Computed values

rev-vdW-DF2 predicts that an isolated sheet of rhombohedral SnHfO3 in #148 (1L) has a cleavage energy of 0.19 J/m2.
DFT-PBEsol predicts that B incorporated on the Si sublattice (B_{Si}) (site 1 of 2) in monoclinic hafnium silicate (HfSiO4) in #4 (1-in-4 replacement) has a calculated widest gap near the Fermi level of 4.125 eV and a calculated gap between filled and empty levels of 0.185 eV. Experimentally, undoped HfSiO4 (amorphous) has a band gap of 6.0 eV.
DFT-PBE predicts that Co2Cu3 in R-3m has an energy of formation of 0.12 eV/atom.
DFT-PBE predicts that a tetragonal RuNiAl2(1 1 0) slab in #123 (8.4-Å-thick slab) has a work function of 4.78 eV.
rVV10 predicts that an isolated sheet of monoclinic ordered Sn0.5Ge0.5F2 in #4 (1L) has an electron affinity of 2.56 eV.
GFN1-xTB (tight binding) gives zinc-blende Si0.5Ge0.5 a bulk modulus of 76 GPa.
Tersoff (force field) gives cubic SiC7 in #215 a volume of 6.7 Å³/atom.
DFT-PBEsol predicts that the (100) surface of LaCu2Sn2 in P4/nmm (8.9 Å film) has a mean distance to the nearest neighbour of 2.685 Å, a distance between the film's outermost nuclei of 7.372 Å and a shortest distance between two atoms of 2.540 Å.
DFT-PBE predicts that orthorhombic ordered Hf0.5Ti0.5C in #59 has a density of states within about 0.4 eV of the Fermi level of 0.155 states/eV per atom.
DFT-PBEsol predicts that a chalcopyrite copper aluminum ditelluride(1 1 0) slab (8.5-Å-thick slab) has an ionization energy of 5.05 eV.
DFT-PBEsol predicts that a monoclinic PtGeO3(0 1 0) slab in #9 (17.6-Å-thick slab) has an electron affinity of 5.43 eV.
DFT-PBE gives a (110)-oriented film of magnesium silicon nitride (MgSiN2) (thickness ≈ 10 Å, indices referred to the ordered cell) an electron affinity of 2.64 eV.
PET-OMAD-S (machine-learned potential) gives monoclinic ordered In0.75Ga0.25As in #8 a volume of 26.8 Å³/atom.
PET-OMAD-S (machine-learned potential) predicts that a rhombohedral ordered Ga0.2Al0.8P(11-20) slab in #160 (5.8-Å-thick slab) has a surface energy of 1.04 J/m2.
DFT (LDA) gives Sn2GeSi5 in Pm an energy of mixing from Sn3Si5 and Ge3Si5 in the Pm structure of 6.517 meV/atom.
DFT-PBEsol gives tetragonal In4AsPN2 in #111 a transverse speed of sound in a polycrystal of 2.279 km/s and an elastic Debye temperature of 278.0 K.
PBE+D4 predicts that a substitutional Sb impurity (Sb_{Te}) in trigonal tellurium in #154 (1-in-27 replacement) (remark: doubtful: it includes the strain energy of another functional's geometry) has a substitution energy of -0.01 eV.
SevenNet-0 (machine-learned potential) predicts that Sc incorporated on the Al sublattice (Sc_{Al}) in trigonal silver aluminum sulfide (AgAlS2) in #156 (1-in-9 replacement) has a substitution energy of -2.13 eV.
DFT-PBE predicts that a neutral Li antisite on the Mn site (Li_{Mn}) in orthorhombic Li2MnCl4 in #69 (28-atom cell, μi = μi(pure element)) has a defect formation energy of -0.75 eV.
SevenNet-l3i5 (machine-learned potential) predicts that CoPtSi4 in R-3m has an elastic constant C44 of 28.66 GPa.
r2SCAN+rVV10 gives monoclinic BiSbSeTe2 in #11 (remark: doubtful: it includes the strain energy of another functional's geometry) an energy of formation of -0.23 eV/atom.
revTPSS predicts that Pb2TiSnO6 in I4mm (remark: doubtful: it includes the strain energy of another functional's geometry) has an energy of formation of -1.84 eV/atom.
DFT-PBEsol predicts that a neutral Si vacancy in alpha-cristobalite SiO2 in P41212 (24-atom cell) has a mean outward shift of the defect site's first shell of neighbours of -0.212 Å and a largest shift of a host atom of 0.572 Å.
DFT-HSE06 predicts that a trigonal InGaAlAs3(11-20) slab in #156 (6.2-Å-thick slab) has an ionization energy of 5.54 eV.